DFT results

Crystal  Space group  Case  experiment  Method  Result
brookite titania  Pbca  (010)-oriented surface, thickness t = 13.8 Å  bulk TiO2 (brookite, Pbca): band gap 3.3 eV  DFT-HSE06  calculated Eg (direct) 3.816 eV
Y2PdGe2  P4/mbm  neutral Pd-on-Ge antisite, 30-atom cell, from the pure elements  -  SevenNet-0 (machine-learned potential)  formation energy E_f 0.53 eV